{"compound": "trigonal Ge2Sb2Te5 (0001)/orthorhombic BaGeO3 (001) interface", "method": "r2SCAN+rVV10", "work of separation (WoS) [J/m^2]": 0.29, "shortest nearest-neighbour distance across the interface [Å]": 3.11, "dipole-induced potential shift at the interface [eV]": 0.52}